Calculated properties

BEEF-vdW on rev-vdW-DF2 geometries gives an ordered monolayer of the thiol C6H5F9S (R-SH → RS* + ½ H2, R = 1H,1H,2H,2H-perfluorohexyl) on (111) face of bare iridium (3.14 × 10¹⁴ molecules/cm², 2 per cell) (remark: not checked against measurements) a φ (uncoated substrate) of 5.72 eV.